Calculated properties

RuAl [Pm-3m], free-standing 1.83 nm diameter [110] nanowire, 84 atoms per repeat, as Al42Ru42; PBEsol on rescaled r2SCAN geometries (remark: functionals differ widely on its moments); density of states at the Fermi level: 0.916 states/(eV atom)
TaN [P$\bar{6}$m2], Cd in solid solution, chemical potentials bounded by the elemental phases or spontaneous vacancy formation, competing compounds not considered; PBEsol on r2SCAN geometries (remark: not checked against measurements; a structure wasn't relaxed in its final electronic state; a lower, disordered structure isn't counted; this route is in doubt); equilibrium E$_{a}$ for interstitial diffusion from the ground-state site, Ta-rich: 12.00 eV; equilibrium E$_{a}$ for interstitial diffusion from the ground-state site, N-rich: 14.67 eV
otherwise clean AlAs(110), reaction Cl* → Cl(g) (desorption of a radical) at a surface Al atom, a neighbouring As bears nothing, 1.36 nm² cell; rev-vdW-DF2//r2SCAN+rVV10 (remark: not checked against measurements); reaction energy for desorption: 3.08 eV
the reaction CCCHCHCC* → CCHCHCC* + C* on Rh(100); rev-vdW-DF2 (remark: this method missed its lab check); activation barrier relative to the adsorbed reactant: 1.32 eV
rhombohedral perovskite LaAlO$_{3}$, vacancy–silicon complex (VLa–SiAl), charge -2, atom: O with 2 Al at 1.85 to 1.86 Å and 3 La at 2.59 to 2.67 Å, 2.7 Å from the defect; r2SCAN ΔSCF (remark: such values missed their lab check); O 1s XPS chemical shift relative to the defect-free host: -0.47 eV; initial-state term of ΔE$_{B}$(O 1s) (defective minus perfect crystal): -0.58 eV; final-state relaxation contribution to the O 1s BE shift from the perfect-lattice value: 0.11 eV
reaction MoO2Cl2* + Si* → MoO2Cl* + SiCl* on Si-terminated Mo3Si(110) precovered with 11.8 O per nm², 1.35 nm² surface supercell; harmonic transition-state theory on optB88-vdW//rev-vdW-DF2 (remark: the same calculation in rev-vdW-DF2 missed its lab check on clean surfaces' barriers; the surface itself rearranges; the layer rearranges into a higher form than its reference, and a lower one may exist; it may split as it lands; the layer has a lower arrangement that the search missed; the barrier may be too high, as the path starts above the reactants' lowest state); log10 of the forward rate constant in s⁻¹ at 200 °C, per site at unit coverages: -26.0; log10 of the forward rate constant in s⁻¹ at 300 °C, per site at unit coverages: -19.1; log10 of the forward rate constant in s⁻¹ at 400 °C, per site at unit coverages: -14.3
CH$_{3}$C(CH$_{2}$)NCCH$_{3}$ adsorbed on Al/Cu-terminated θ-CuAl$_{2}$ (101) slab; optB88-vdW//rev-vdW-DF2 (remark: the same calculation in rev-vdW-DF2 missed its lab check); energy of formation from CH$_{4}$(g), NH$_{3}$(g) and H$_{2}$(g): 4.76 eV
cation-codoped polar orthorhombic HfO$_{2}$ containing Y (6.25% of cation sites) and V (6.25% of cation sites), unstressed, one Hf$_{28}$Y$_{2}$V$_{2}$O$_{64}$ special quasi-random structure, single-domain, long axis labelled 1, positive 3 along the polarization relative to the fluorite parent phase; HSE06 (remark: not checked against measurements); elastic modulus C11: 235 GPa; elastic modulus C22: 363 GPa; elastic modulus C33: 378 GPa; elastic modulus C23: 118 GPa; elastic modulus C13: 63 GPa; elastic modulus C12: 86 GPa
ferroelectric LiTaO$_{3}$, cobalt dopant on a lithium site (CoLi); r2SCAN with HSE06 band edges (remark: less sure for a partly filled d or f shell; an unsure finite-size correction; the carriers may be the host's own; a charge may not be stable; the host's gap is unsure; this method missed its lab check); transition level (+5/+4) above E$_{v}$: 0.59 eV; transition level (+5/+4) below E$_{c}$: 4.85 eV
hydroxylated α-cristobalite SiO$_{2}$(101) with 4.9 single silanols per nm², reaction O-SiMe2Cl* + O3 → O-SiMeCl(OOOMe)* (oxidant's insertion; following O-H* + SiMe2Cl2 → O-SiMe2Cl* + HCl; the grafted Si is bonded to one O of the surface), surface cell area 1.63 nm²; r2SCAN+rVV10; R(Si-O) in the transition-state geometry, new bond: 1.86 Å; R(C-O) in the transition-state geometry, new bond: 2.99 Å; transition-state interatomic distance of the Si–C bond broken in the reaction: 2.08 Å; lower bound on the size of the imaginary frequency along the reaction coordinate at the TS: 219 cm-1
bixbyite Y$_{2}$O$_{3}$, bismuth dopant on an yttrium site (BiY), charge +1, spin 1/2, on the Y site with 6 O at a mean 2.28 Å, about S6 symmetry, nucleus: Y with 6 O at 2.22 to 2.37 Å, 3.55 Å from the atom with the most spin, mean of 6 alike; HSE06 (remark: this charge is never the stable one; the isotropic part lacks core polarization); isotropic part of the ⁸⁹Y hyperfine tensor: 0.64 MHz; ⁸⁹Y uniaxial hyperfine constant (A∥ − a$_{iso}$)/2: -0.10 MHz
amorphous indium gallium zinc oxide with an atomic ratio of In:Ga:Zn = 4:2:3, In atom (neighbours O at 2.17, 2.17, 2.17, 2.21, 2.22 and 2.35 Å; nearest metal Zn at 2.94 Å; 4.78 Å from the defect) at an O vacancy holding one H (charge 0; as H on metal; the missing O was bonded to 1 In, 1 Ga and 2 Zn; nearest metals Zn at 1.8 Å, Ga at 1.9 Å, Zn at 2.1 Å, In at 2.6 Å and Zn at 3.3 Å); HSE06 on r2SCAN geometries (remark: not checked against measurements; a learned potential made the glass; it may ionize in a larger cell; this method's Ga and In couplings were 30 to 70% too small in two measured radicals; the isotropic part lacks core polarization; this form is never the stable one in HSE06); ¹¹⁵In isotropic hyperfine coupling constant: 213 MHz; principal ¹¹⁵In hyperfine coupling constant of least magnitude: 211 MHz; ¹¹⁵In A-tensor principal value (middle by absolute value): 211 MHz; ¹¹⁵In HFCC (largest-magnitude principal component): 219 MHz
vacuum-separated ZrO$_{2}$ ($\bar{1}$11) slab containing 6 cation layers and constructed from the monoclinic structure (space group P21/c), with 2 H2O taken up on each face, doped with 1 Si for Zr per 44 Å² cell, dopants in the outermost cation layer; r2SCAN+rVV10 (remark: not checked against measurements; includes a lasting rearrangement of the host; sensitive to the arrangement of H); doping-induced change in the vacuum level difference (dopant-side surface minus opposite surface): 0.76 eV
reaction Ru(Me-amd)2(CO)2* → Ru(CH3NC(CH3)NCH2)(Me-amd)(CO)2* + H* on Ru(0001) precovered with 4.4 C2H5 per nm², 1.59 nm² cell, Me-amd: N,N'-dimethylacetamidinate; harmonic transition-state theory on optB88-vdW//rev-vdW-DF2 (remark: the same calculation in rev-vdW-DF2 missed its lab check on clean surfaces' barriers; the layer rearranges into a higher form than its reference, and a lower one may exist; the search may have missed a lower arrangement of the layer; may be too fast, as any rise to the separated fragments isn't counted); log10 k$_{f}$(200 °C) in s⁻¹: 8.1; log10 k$_{f}$(300 °C) in s⁻¹: 9.0; log10 k$_{f}$(400 °C) in s⁻¹: 9.7; base-10 logarithm of the reaction probability per incident gas molecule at 300 °C, if not blocked by the layer: 0.0
monoclinic ZrO$_{2}$, nickel dopant on a zirconium site (NiZr), charge -2, spin 1, about C1 symmetry, nucleus: O with 3 Zr at 2.10 to 2.22 Å and 1 Ni at 2.27 Å, 2.27 Å from the atom with the most spin; HSE06; ¹⁷O principal hyperfine coupling constant (smallest in magnitude): -7.71 MHz; ¹⁷O principal hyperfine coupling constant (middle by magnitude): -7.77 MHz; principal component of A(¹⁷O) with the largest absolute value: -16.6 MHz; core spin-polarisation contribution to A$_{iso}$(¹⁷O): 1.72 MHz
amorphous indium gallium zinc oxide with an atomic ratio of In:Ga:Zn = 2:3:1, O atom (bonded to 1 In, 1 Ga and 2 Zn at 1.94 to 2.27 Å), no defects, quench #6; r2SCAN (remark: such values missed their lab check; a learned potential made the glass; the sign means little, as η is near 1); ¹⁷O quadrupole coupling constant (C_Q): 1.69 MHz; asymmetry parameter η of the electric field gradient tensor: 0.99